DFT results

[r2SCAN+rVV10] rearranged, otherwise clean β-Ga2O3(010) slab with HF adsorbed at an areal density of 0.7 nm⁻², 1.37 nm² supercell (remark: a rebuilt layer, which a real surface needn't reach; from a provisional projection): bond-averaged F-Ga ICOHP for added F atoms with Ga coordination number 2 = -4.34 eV, mean F-Ga bond order (ICOBI) for added F bonded to 2 Ga = 0.37